First-principles data

1. Lu6SeO12 (space group R-3, No. 148): HSE calculated band-gap energy 3.63 eV
2. Zr3Mn3Ge2Si (space group P-62m, No. 189): r²SCAN average Bader volume of Zr 14.9 Å^3, average Bader volume of Mn 14.2 Å^3, average Bader volume of Ge 22.3 Å^3, average Bader volume of Si 19.0 Å^3